DFT results

PBEsol + Landauer transport predicts that Cl at the Σ7 (321)[-111] symmetric tilt grain boundary in fcc Cu (substituting for Cu, 4.18 solute atoms per nm²) (remark: the same calculation in r2SCAN missed its lab check on pure metals' clean boundaries; the solute changed the boundary's structure; may not be converged) has an additional specific resistance due to the solute of 0.85 fΩ m², a RA of 1.01 fΩ m², a mean electron reflectivity of 53.5 % and a G/A (Landauer) of 0.5324 ×10¹⁵ S/m².